Computed values

Formula  Space group  Case  Theory  Enthalpy difference with respect to the P3m1 structure [meV per atom]
CuCo  P-6m2, No. 187  at 2 GPa  MACE-MPA-0 (machine-learned potential)  88.76